DFT results

According to PBEsol, neutral antimony on the selenium site (SbSe) (next to 3 Sb) in a sheet of BiSbSe3 (+1.5% in-plane biaxial strain, 35-atom supercell, referenced to the pure elements) has a ΔEf of 1.25 eV. At the PET-MAD-S 1.6 (machine-learned potential) level, a neutral H interstitial in CuPt [P4/mmm] (24-atom cell, Pt-rich) shows a ΔEf of 0.51 eV. According to SevenNet-0 (machine-learned potential), a neutral In vacancy (next to 1 As and 3 P) in In2PAs [R3m] (28-atom cell, from the pure elements) has a ΔEf of 2.13 eV. According to r2SCAN, a neutral nickel vacancy (VNi) (site 1 of 2) in Ni2GeSi [P2_1/m, #11] (32 atoms per supercell, pure elements as reference) (remark: doubtful: it includes the strain energy of another functional's geometry) has a ΔEf of 1.82 eV. According to MACE-MPA-0 (machine-learned potential), a neutral oxygen vacancy (VO) (next to 1 Al) in Al4SnO8 [C2/m, #12] (26 atoms per supercell, pure elements as reference) has a ΔEf of 5.43 eV. At the SevenNet-0 (machine-learned potential) level, a neutral oxygen vacancy (VO) (site 1 of 4) in LaYNb2O8 [C2, #5] (24 atoms per supercell, pure elements as reference) shows a ΔEf of 6.04 eV. According to PBE, a neutral titanium vacancy (VTi) in Ti2WMoAl12 [I4/mmm, #139] (32 atoms per supercell, pure elements as reference) (remark: doubtful: it includes the strain energy of another functional's geometry) has a ΔEf of 2.70 eV. According to MACE-MPA-0 (machine-learned potential), a neutral titanium vacancy (VTi) (site 1 of 3) in Ti4Mo4C5 [Cm, #8] (26 atoms per supercell, pure elements as reference) has a ΔEf of 4.46 eV. At the PBE level, a neutral zinc vacancy (VZn) in ZnSiN2 [R3m, #160] (28 atoms per supercell, pure elements as reference) shows a ΔEf of 3.29 eV. According to TPSS, a neutral nitrogen vacancy (VN) (next to 2 Si) in HfSi5N8 [I-4, #82] (28 atoms per supercell, pure elements as reference) (remark: doubtful: it includes the strain energy of another functional's geometry) has a ΔEf of 2.75 eV. According to SevenNet-0 (machine-learned potential), a neutral aluminum vacancy (VAl) (site 2 of 2) in TaTiAl6 [P-6m2, #187] (24 atoms per supercell, pure elements as reference) has a ΔEf of 1.37 eV. At the SevenNet-0 (machine-learned potential) level, a neutral Si vacancy (next to 4 Ge) in Ge7Si5 [P1] (36-atom cell, Ge-rich) shows a ΔEf of 1.25 eV. At the PBEsol level, a neutral magnesium vacancy (VMg) in MgSiO3 [R32, #155] (40 atoms per supercell, pure elements as reference) (remark: doubtful: it includes the strain energy of another functional's geometry) shows a ΔEf of 7.96 eV. According to PBE, a neutral nitrogen vacancy (VN) (site 2 of 2) in Sc2AlN3 [Immm, #71] (30 atoms per supercell, pure elements as reference) has a ΔEf of 3.12 eV. According to PET-OMAD-S (machine-learned potential), a neutral hafnium vacancy (VHf) in FeB-type HfSi [Pnma, #62] (supercell size: 32 atoms, chemical potential limit: Si-rich) has a ΔEf of 1.60 eV. At the RPBE level, a neutral beryllium vacancy (VBe) (3-fold site) in BaBe3O4 [P-62c, #190] (64 atoms per supercell, pure elements as reference) (remark: doubtful: it includes the strain energy of another functional's geometry) shows a ΔEf of 7.52 eV. According to r2SCAN, a neutral nitrogen vacancy (VN) (site 3 of 6) in W3Mo5N8 [Cm, #8] (32 atoms per supercell, pure elements as reference) has a ΔEf of 2.17 eV. According to WC, a neutral sulfur vacancy (VS) (next to 2 Bi and 1 Sb) in a sheet of BiSb3S3Te3 (20 atoms per supercell, pure elements as reference) has a ΔEf of 1.61 eV. At the SevenNet-0 (machine-learned potential) level, neutral germanium on the silicon site (GeSi) (site 3 of 3) in Sn2GeSi3N8 [Pm, #6] (28 atoms per supercell, pure elements as reference) shows a ΔEf of 2.18 eV. At the PET-OMat-S (machine-learned potential) level, a neutral calcium vacancy (VCa) in CsCaCl3 [Cmmm, #65] ((110) biaxial strain ε = -1.5% (indexed on the ordered crystal's axes), 30 atoms per cell, elemental reference states) shows a ΔEf of 9.61 eV. According to PBE, a neutral molybdenum vacancy (VMo) in MoCr2Si6 [C222, #21] (36 atoms per supercell, pure elements as reference) (remark: doubtful: it includes the strain energy of another functional's geometry) has a ΔEf of 2.85 eV. According to WC, a neutral zinc vacancy (VZn) in Mg2CdZnO4 [P3m1, #156] (32 atoms per supercell, pure elements as reference) (remark: doubtful: it includes the strain energy of another functional's geometry) has a ΔEf of 6.04 eV. According to rVV10, a neutral Zr vacancy (next to 8 As and 1 Se) in Zr2As3Se [P4mm] (24-atom cell, from the pure elements) (remark: doubtful: it includes the strain energy of another functional's geometry) has a ΔEf of 3.43 eV. According to PBE+D3(BJ), a neutral native iodine interstitial (I_i) in CsCl-type CsI (supercell size: 32 atoms, chemical potential limit: Cs-rich) (remark: doubtful: it includes the strain energy of another functional's geometry) has a ΔEf of 4.39 eV. At the PBEsol level, a neutral Pt-on-Ti antisite in TiPtSi [Pnma] (24-atom cell, from the pure elements) (remark: doubtful: it includes the strain energy of another functional's geometry) shows a ΔEf of 1.97 eV. At the PBE level, a neutral Ca vacancy in CaCu5 [P6/mmm] (36-atom cell, Cu-rich) shows a ΔEf of 1.72 eV. According to PBEsol, a neutral interstitial copper atom (Cu_i) in NaCl-type SnSe (32 atoms per supercell, pure elements as reference) (remark: doubtful) has a ΔEf of 1.03 eV. According to PBE, a neutral Pb vacancy (site 2 of 2) in Pb2HfZrO6 [R3m] (30-atom cell, from the pure elements) has a ΔEf of 4.63 eV. According to LDA, a neutral silicon vacancy (VSi) (site 4 of 6) in Si6Ge5Sn [P3m1, #156] (36 atoms per supercell, pure elements as reference) (remark: doubtful: it includes the strain energy of another functional's geometry) has a ΔEf of 2.70 eV. According to vdW-DF, a neutral interstitial hydrogen atom (H_i) in ε-Ti2N [P4_2/mnm, #136] (supercell size: 24 atoms, chemical potential limit: Ti-rich) (remark: doubtful: it includes the strain energy of another functional's geometry) has a ΔEf of -0.41 eV. At the PET-OMAD-S+D3(BJ) (machine-learned potential) level, a neutral tellurium vacancy (VTe) (next to 3 Bi and 3 Sb) in BiSbSeTe2 [P1, #1] (30 atoms per supercell, pure elements as reference) shows a ΔEf of 1.58 eV. At the PBEsol level, neutral rhenium on the technetium site (ReTc) in ReTcO6 [P4/mmm, #123] (32 atoms per supercell, pure elements as reference) (remark: doubtful) shows a ΔEf of -0.57 eV.